Computed values

PBE predicts that HfSiC2 (R3m) (+1% uniaxial strain along [1-100]) has an average lateral strain of -0.216 %.